Simulation summary

[r²SCAN] low-density amorphous InGaZnO4 (4.75 g/cm³), O atom (bonded to 1 In, 1 Ga and 1 Zn; 3.18 Å from the defect) at an O vacancy (charge 0; the missing O was bonded to 2 In and 1 Ga; nearest metals Ga at 1.6 Å, In at 1.8 Å, In at 2.4 Å, Ga at 3.4 Å and In at 3.6 Å) (remark: not checked against measurements; a learned potential made the glass; with the core hole its sign may differ): initial-state chemical shift of the O 1s binding energy from its mean in the defect-free film = 0.07 eV, initial-state O 1s core-level shift (CLS) from the same atom's binding energy in the pristine structure = -0.29 eV
[r²SCAN] amorphous In-Ga-Zn oxide (In:Ga:Zn = 3:1:2), O atom (bonded to 2 In and 1 Zn; to 3 In and 1 Zn without the defect; 2.57 Å from the defect) at an O vacancy holding one H (charge -1; as H on metal; the missing O was bonded to 2 In and 1 Ga; nearest metals Ga at 1.8 Å, In at 2.2 Å, In at 2.4 Å, Ga at 3.4 Å and Zn at 3.5 Å) (remark: not checked against measurements; a learned potential made the glass; it may ionize in a larger cell; metals trap two of the electrons, and in HSE06 such forms are almost never as stable as charge +1; without the cell's charged background, about 0.2 eV higher per unit of positive charge; with the core hole its sign may differ): initial-state chemical shift of the O 1s binding energy from its mean in the defect-free film = -0.79 eV, initial-state O 1s core-level shift (CLS) from the same atom's binding energy in the pristine structure = -0.08 eV